First-principles data

bare α-Al2O3(0001), F atom (bonded to C; one of 2 alike) of intact adsorbed CF3COOH, coverage 0.73 per nm²; r2SCAN ΔSCF on r2SCAN+rVV10 geometries (remark: its lab check passed, but had no case like this; at best metastable, as a reacted form is lower; a bond of the surface opens); F 1s core ionization energy (relative to the vacuum level of the surface with no adsorbate, calibrated using one experimental peak) 693.74 eV
amorphous indium gallium zinc oxide with an atomic ratio of In:Ga:Zn = 5:1:3, Ga atom (neighbours O at 1.82, 1.83 and 1.86 Å; nearest metal Zn at 2.84 Å; 1.65 Å from the defect) with the most spin in its sphere at an O vacancy (charge +1; the missing O was bonded to 1 In, 1 Ga and 1 Zn; nearest metals Ga at 1.6 Å, Zn at 1.7 Å, In at 2.3 Å, Zn at 3.4 Å and In at 3.5 Å); HSE06 on r2SCAN geometries (remark: not checked against measurements; a learned potential made the glass; it may ionize in a larger cell; this method's Ga and In couplings were 30 to 70% too small in two measured radicals; the isotropic part lacks core polarization; this form is never the stable one in HSE06); a_iso for ⁶⁹Ga 1205 MHz; smallest-magnitude principal component of the ⁶⁹Ga HFC tensor 1140 MHz; ⁶⁹Ga HFC tensor principal value of intermediate magnitude 1142 MHz; largest-magnitude principal component of the gallium-69 hyperfine interaction 1334 MHz
silicon carbide [F-43m], tensile loading in the [100] direction, uniaxial stress state; PBEsol; true stress σ at a tensile strain of 15% 53.1 GPa; true stress σ at a tensile strain of 17.5% 61.4 GPa; true stress σ at a tensile strain of 20% 69.2 GPa; true stress σ at a tensile strain of 22.5% 76.1 GPa; true stress σ at a tensile strain of 25% 82.1 GPa; true stress σ at a tensile strain of 27.5% 87.1 GPa
O DB with three Hf back bonds near the amorphous HfO2/monolayer MoS2 interface, 2.0 Å into the a-HfO2 from interface 1; HSE06+D3(BJ) (remark: one site in one model); total spin moment in charge state -1 0.00 μ_B; distance from the O atom to its nearest bonded neighbor, Hf, in the -1 charge state 2.154 angstrom; IAO atomic charge of O for the defect in charge state -1 -0.88 e
bare monoclinic HfO2(001), O atom (bonded to H and C, and to 2 Hf of the surface; donating an H bond to O) of intact adsorbed MeOH, coverage 0.95 per nm²; HSE06 ΔSCF on r2SCAN+rVV10 geometries (remark: its lab check passed, but had no case like this; the surface is metastable, as it has a lower form; at best metastable, as a reacted form is lower); O 1s core ionization energy (relative to the vacuum level of the surface with no adsorbate, calibrated using one experimental peak) 539.41 eV; O 1s CLS relative to the substrate component 3.36 eV
amorphous In-Zn oxide (In:Zn = 2:1), O atom (bonded to 1 In and 3 Zn; 3.61 Å from the defect) at an O vacancy holding two H (charge +2; as one H on metal and a hydroxyl; the missing O was bonded to 2 In and 2 Zn; nearest metals In at 2.0 Å, Zn at 2.1 Å, In at 2.7 Å, Zn at 3.3 Å and Zn at 3.4 Å); r²SCAN (remark: not checked against measurements; a learned potential made the glass; without the cell's charged background, about 0.2 eV higher per unit of positive charge; with the core hole its sign may differ); initial-state contribution to the O 1s binding energy shift from the average over O atoms in the defect-free film 0.07 eV; initial-state contribution to the O 1s binding energy shift, referenced to the same atom with no defect present 0.00 eV
elementary step C2H2* + O* → CHC* + OH* on Rh(111); rev-vdW-DF2; d(C–H) at the transition state for the bond being cleaved 1.44 angstrom; length of the forming H-O bond in the transition state 1.22 angstrom; modulus of the imaginary harmonic frequency of the transition structure on a rigid slab 1614 cm^-1; net Bader charge of the adsorbate at the transition state -1.00 e; ZPE correction to the forward barrier -0.18 eV
amorphous indium gallium zinc oxide with an atomic ratio of In:Ga:Zn = 2:1:1, O atom (neighbours Ga at 1.87 Å (which has 4 O), Ga at 1.88 Å (4 O), In at 2.12 Å (4 O); 2.82 Å from the defect) at an O vacancy (charge +1; the missing O was bonded to 1 In, 1 Ga and 1 Zn; nearest metals Ga at 1.7 Å, In at 1.9 Å, Zn at 2.0 Å, Ga at 3.2 Å and Zn at 3.5 Å); LAK on r2SCAN geometries (remark: not checked against measurements; a learned potential made the glass; this form is never the stable one in HSE06); ¹⁷O Fermi contact term -51.1 MHz; ¹⁷O hyperfine tensor eigenvalue closest to zero -42.1 MHz; ¹⁷O hyperfine coupling Ayy (intermediate-magnitude principal value) -42.3 MHz; ¹⁷O hyperfine tensor eigenvalue of greatest magnitude -68.9 MHz
oxygen-deficient Al-doped rutile TiO2 (2 Ti-site Al and 1 O vacancy in 16 f.u.), energetically preferred among sampled configurations, (110) thin film coherent with IrO2, Cm structure, axes a ≤ b of the rutile parent cell; LDA (remark: the same calculation in r2SCAN+rVV10 missed its lab check; the rutile cell can't hold a distortion that may lower it; for one orientation of the dopants; the cell is polar, so this may be a frozen ferroelectric's response; r2SCAN+rVV10 missed a lab check of how strain shifts anatase's soft mode; undoped rutile TiO2 comes out much too soft); soft phonon frequency for polarization along a 56 cm^-1; soft TO mode frequency for E ∥ b 56 cm^-1; soft-mode frequency ωs in the c direction 85 cm^-1; soft-mode share of the a-axis lattice permittivity 0.18; proportion of the ionic dielectric response along b arising from the soft phonon 0.18; soft-mode fraction of the ionic dielectric tensor component ε_ion,cc 0.10
the aqueous cleavage of the Si-Ge bond of Si(OSiH3)(GeH3)2-GeH3 (a cluster model of SiGe under its native oxide) by water, 3 further explicit waters, in pure water, direct path with no adduct; PBE0-D3(BJ)/SMD//B3LYP-D4 (remark: this method missed its lab check; ωB97M-V's barriers for Ge and SiGe are far above those from measured etch rates); largest free energy barrier at 25 °C measured from the reactants or any preceding minimum 84.4 kJ/mol; log10(k_Eyring/s⁻¹) per bond at 25 °C in pure water -2.0
monoclinic (P21/c) ZrO2 with Sn on 3.12% of the cation sites, stress-free, one quasi-random Zr31SnO64 cell; r2SCAN+rVV10 (remark: not checked against measurements); shortest pseudocubic lattice parameter 5.127 angstrom; intermediate pseudocubic lattice parameter 5.227 angstrom; longest pseudocubic axis 5.293 angstrom
adsorbed Ni atom on suspended single-layer penta-PdSe2; dielectric-dependent range-separated hybrid r2SCAN (remark: such values missed their lab check); donor level (0/+) above Ev -0.01 eV; donor level (0/+) below Ec 2.81 eV; ε(+1/0) vs. vacuum -6.31 eV; acceptor level (-/0) above Ev 2.00 eV; acceptor level (-/0) below Ec 0.81 eV; ε(0/-1) vs. vacuum -4.30 eV